First-principles data

Crystal & Symmetry & System & Functional & Remark & Result \\
\hline
tetragonal MnInGaTe4 & I-4 & - & M05-2X & not the ground state & calculated electronic band gap 3.69 eV \\
tetragonal SrTiO3 & I4/mcm & [110], [001] shear strain component = +2.4% & PBEsol & - & energy relative to the unstrained structure 2.036 meV atom⁻¹; τ_shear 2.451 GPa \\
rhombohedral Mg2Cd3S3Te2 & R3m & [11-20] axis strained uniaxially by -0.8% & PBEsol & - & energy relative to the unstrained structure 0.252 meV atom⁻¹; uniaxial tensile stress (negative in compression) -0.366 GPa \\
ScTaO4 & C2/m & - & r2SCAN & - & average Sc-site bond length (6 nearest neighbors) 2.115 Å \\
monoclinic La2ZnHgHf2As6 & Pm & - & PET-OMat-S (machine-learned potential) & - & compression modulus 65 GPa \\
tetragonal Hf3TiC2N2 & P4/mmm & - & LDA & - & cell volume per atom 11.1 A^3/atom \\
orthorhombic Li2GeSe3 & Imm2 & +2% (001) biaxial strain, out-of-plane dimension fixed & PBEsol & without LO-TO splitting & top zone-centre optical mode 343 1/cm \\
orthorhombic MoV2TaC4 & Pmm2 & - & HSE06 & - & ΔH_f -0.40 eV atom⁻¹ \\